r2SCAN run on MgCd3TeSe3 (R3m) finished: calculated smallest direct gap = 1.399 eV